First-principles data

* Sc3Pt3CuGe2 in P-62m: vdW-DF2 density of electronic states g(E) within roughly 0.2 eV on either side of the Fermi level 0.535 states/eV per atom